DFT results

r²SCAN on HSE06 geometries run on α-GaN, Li_i-Mn_Ga, charge 0, spin 5/2, about Cs symmetry, nucleus: Li with 3 N at 1.94 to 1.99 Å, 1 Mn at 2.31 Å and 5 Ga at 2.33 to 2.45 Å, part of the defect, 2.31 Å from the atom with the most spin finished: ⁷Li Fermi contact coupling A_iso = 2.25 MHz, lithium-7 axial hyperfine parameter (A∥ − a_iso)/2 = 2.35 MHz, ⁷Li quadrupole coupling constant (QCC) = -0.15 MHz, N↑ − N↓ in the atom's Voronoi cell = 0.038 electrons